Computed values

Task: estimate the vdW-DF2 result for adsorbed atomic N on an W-terminated, otherwise clean WC(0001) slab (coverage 1.14 per nm²).
Answer: d_min(N_ads-W_surf) 2.04 Å